Simulation summary

Calculations on gaseous MgHCl with PBE0-D3(BJ) yield a coordination bond length Mg-H, central atom to ligand of 1.685 Å, a coordination bond length Mg-Cl, central atom to ligand of 2.187 Å, an IAO atomic charge at the Mg center of 1.39 e and an atoms-in-molecules (AIM) charge of the central Mg atom of 1.60 e.